First-principles data

At the r2SCAN level, MoSi2 [I4/mmm] (C11b crystal, equal tensile stress in all directions) shows a triaxial modulus 3B (three times the bulk modulus) of 653 GPa.

According to r2SCAN, LiNbO3 [R3c] (LiNbO3-type structure, in hydrostatic tension) has a triaxial modulus 3B (three times the bulk modulus) of 356 GPa.

At the r2SCAN level, Ta [Im-3m] (under negative hydrostatic pressure) shows a triaxial modulus 3B (three times the bulk modulus) of 608 GPa.

According to r2SCAN, GaN [P63mc] (wurtzite, under hydrostatic tensile stress) has a triaxial modulus 3B (three times the bulk modulus) of 587 GPa.